Computed values

Within DFT (PBEsol), MgCaZn3Se5 (space group Imm2) is found to have a formation energy of -1.0 eV/atom.
Within vdW-DF3-opt2, ZnSn (space group Pm-3m) is found to have a formation energy of 0.1 eV/atom.
Within MACE-MPA-0 (machine-learned potential), TlGaAlP₃ (space group #156) is found to have a formation energy of -0.2 eV/atom.
NaScCu2Cl6 (space group R-3) was studied in AM05, where its formation energy equals -1.5 eV/atom.
Within optB88-vdW, Cs₂K₂CdP₂ (space group #166) is found to have a formation energy of -0.5 eV/atom.
Within DFT (PBEsol), ScCu5 (space group F-43m) is found to have a formation energy of -0.2 eV/atom.
Within DFT-LDA, CdZn4Se4Te (space group Imm2) (remark: doubtful: it includes the strain energy of another functional's geometry) is found to have a formation energy of -0.6 eV/atom.
V₂Te (space group #139) was studied in MS2, where its formation energy equals 0.0 eV/atom.
Within r²SCAN+SOC, Ta₃Nb₃CN₂ (space group #156) is found to have a formation energy of -0.8 eV/atom.
Within r²SCAN+D3(BJ), YSeO (space group #64) is found to have a formation energy of -2.8 eV/atom.
Within HSE06 hybrid DFT, Mg₄LaY (space group #216) is found to have a formation energy of -0.1 eV/atom.
Ga₃B₄As₇ (space group #160) was studied in PET-OMat-S (machine-learned potential), where its formation energy equals 0.1 eV/atom.